Calculated properties

When C2N2 (Pbca) (at 0.5 GPa) is calculated with HSE06+D3 (remark: doubtful: the cell may not be fully relaxed), the hole effective mass (harmonic mean over directions) is 3.236 m₀.